Simulation summary

| crystal | space group | system | method | remark | result |
|---|---|---|---|---|---|
| MgZn2O3 | Imm2 | +1.2% uniaxial strain along [001] | vdW-DF2 | - | energy difference ΔE with respect to the unstrained lattice 0.360 meV/atom; uniaxial stress (+ tensile, − compressive) 0.772 GPa |
| WMo2Pt6 | C2/m, no. 12 | -2.4% uniaxial strain along [001], other dimensions held | PET-OMat-S (machine-learned potential) | - | energy difference ΔE with respect to the unstrained lattice 14.59 meV/atom; uniaxial stress (+ tensile, − compressive) -13.15 GPa |
| wurtzite copper(I) chloride | P63mc, no. 186 | -3% uniaxial strain along [11-20] | GFN1-xTB (tight binding) | - | energy difference ΔE with respect to the unstrained lattice 2.057 meV/atom; uniaxial stress (+ tensile, − compressive) -1.017 GPa |
| CuAu-ordered Ga2AsP | - | +1% biaxial strain in the (001) plane | SevenNet-l3i5 (machine-learned potential) | - | energy difference ΔE with respect to the unstrained lattice 1.399 meV/atom; ⟨σ∥⟩ (tension positive) 0.992 GPa |
| GaAlAsP | Cm, no. 8 | +3% uniaxial strain along [100] | PET-OMat-S (machine-learned potential) | - | energy difference ΔE with respect to the unstrained lattice 6.884 meV/atom; uniaxial stress (+ tensile, − compressive) 3.323 GPa |
| h-boron nitride | - | -0.8% uniaxial strain along [11-20] | GFN1-xTB (tight binding) | - | energy difference ΔE with respect to the unstrained lattice 1.433 meV/atom; uniaxial stress (+ tensile, − compressive) -6.312 GPa |
| 33R-SiC | R3m | +0.5% uniaxial strain along [1-100] | Tersoff (force field) | - | energy difference ΔE with respect to the unstrained lattice 0.364 meV/atom; uniaxial stress (+ tensile, − compressive) 2.246 GPa |
| Ge2Sn3SiN8 | Pm, no. 6 | +1.5% biaxial strain in the (100) plane | r2SCAN | - | energy difference ΔE with respect to the unstrained lattice 5.101 meV/atom; ⟨σ∥⟩ (tension positive) 4.062 GPa |
| RuNiGe2 | P21/m, no. 11 | +2.4% biaxial strain in the (001) plane, other dimensions held | PET-MAD-S 1.6 (machine-learned potential) | - | energy difference ΔE with respect to the unstrained lattice 17.42 meV/atom; ⟨σ∥⟩ (tension positive) 7.739 GPa |
| Mn3TeO6 | R-3 | +2% biaxial strain in the (0001) plane, other dimensions held | MACE-MPA-0 (machine-learned potential) | not the ground state | energy difference ΔE with respect to the unstrained lattice 9.194 meV/atom; ⟨σ∥⟩ (tension positive) 5.471 GPa |
| KH2PO3S | Cm, no. 8 | +3% biaxial strain in the (100) plane, other dimensions held | PBE | - | energy difference ΔE with respect to the unstrained lattice 3.458 meV/atom; ⟨σ∥⟩ (tension positive) 1.092 GPa |
| Pt8GeSi7 | Pm, no. 6 | +1.5% shear strain between [100] and [001] | MACE-MPA-0 (machine-learned potential) | - | energy difference ΔE with respect to the unstrained lattice 1.015 meV/atom; shear component of the stress tensor 1.411 GPa |
| In2PAs | Pm, no. 6 | +1% biaxial strain in the (001) plane | GFN1-xTB (tight binding) | - | energy difference ΔE with respect to the unstrained lattice 1.655 meV/atom; ⟨σ∥⟩ (tension positive) 0.964 GPa |
| BaSrRu2O6 | Amm2 | +1% uniaxial strain along [001], other dimensions held | MACE-MPA-0 (machine-learned potential) | - | energy difference ΔE with respect to the unstrained lattice 0.811 meV/atom; uniaxial stress (+ tensile, − compressive) 1.972 GPa |
| Si2GeO6 | C222, no. 21 | -0.8% uniaxial strain along [100] | rigid-ion Morse (force field) | - | energy difference ΔE with respect to the unstrained lattice 0.357 meV/atom; uniaxial stress (+ tensile, − compressive) -0.969 GPa |
| PbBr2 | P42/mnm | +1% biaxial strain in the (001) plane | MACE-MPA-0+D3(BJ) (machine-learned potential) | - | energy difference ΔE with respect to the unstrained lattice 0.598 meV/atom; ⟨σ∥⟩ (tension positive) 0.254 GPa |
| Al4Sb3P | P-43m | +2% uniaxial strain along [111] | MACE-MPA-0 (machine-learned potential) | - | energy difference ΔE with respect to the unstrained lattice 3.048 meV/atom; uniaxial stress (+ tensile, − compressive) 1.786 GPa |
| MnFeNi2 | Pmmm, no. 47 | -3.6% biaxial strain in the (001) plane, other dimensions held | SevenNet-l3i5 (machine-learned potential) | - | energy difference ΔE with respect to the unstrained lattice 39.57 meV/atom; ⟨σ∥⟩ (tension positive) -17.42 GPa |
| tetragonal BaTiO3 | P4mm | +1% biaxial strain in the (110) plane | MACE-MPA-0+D3(BJ) (machine-learned potential) | - | energy difference ΔE with respect to the unstrained lattice 2.191 meV/atom; ⟨σ∥⟩ (tension positive) 2.620 GPa |
| ZnO | F-43m | -1.5% biaxial strain in the (110) plane | LDA | - | energy difference ΔE with respect to the unstrained lattice 3.265 meV/atom; ⟨σ∥⟩ (tension positive) -2.988 GPa |
| ScGaO3 | Pnma, no. 62 | +1.5% uniaxial strain along [001], other dimensions held | PBE | - | energy difference ΔE with respect to the unstrained lattice 2.148 meV/atom; uniaxial stress (+ tensile, − compressive) 4.698 GPa |
| Cd4S2SeTe | R3m, no. 160 | -1% biaxial strain in the (0001) plane | PET-OMat-S (machine-learned potential) | - | energy difference ΔE with respect to the unstrained lattice 1.511 meV/atom; ⟨σ∥⟩ (tension positive) -0.818 GPa |
| BST50 (BaSrTi2O6) | Amm2, no. 38 | -2.4% biaxial strain in the (001) plane | SevenNet-l3i5+D3(BJ) (machine-learned potential) | - | energy difference ΔE with respect to the unstrained lattice 15.55 meV/atom; ⟨σ∥⟩ (tension positive) -8.471 GPa |
| TiSiO4 | Pnc2 | -2% biaxial strain in the (001) plane | SevenNet-l3i5 (machine-learned potential) | - | energy difference ΔE with respect to the unstrained lattice 11.03 meV/atom; ⟨σ∥⟩ (tension positive) -9.756 GPa |